Calculated properties

Crystal	Symmetry	Functional	net magnetic moment μ [μB/atom]
MoRh₂	Cmcm, orthorhombic	r2SCAN	0.00
Sc₂Ag₃Sb₃	P4mm, tetragonal	r2SCAN+rVV10	0.00
PdHf2O6	P212121	r2SCAN	0.00
Ba₂Ag₄O₃	Immm, orthorhombic	r2SCAN	0.00